[ωB97M-V//PBE0-D3(BJ)] the gas-phase reaction WBr6 → WBr5 + Br (remark: unsure, as CCSD(T) disagrees; spin-orbit coupling is treated only roughly): DH_298 (bond dissociation enthalpy) = 88.9 kJ mol⁻¹, Gibbs free energy of reaction at 298 K and 1 bar = 43 kJ mol⁻¹, Gibbs free energy of reaction at 500 K and 1 bar = 11 kJ mol⁻¹, Gibbs free energy of reaction at 700 K and 1 bar = -20 kJ mol⁻¹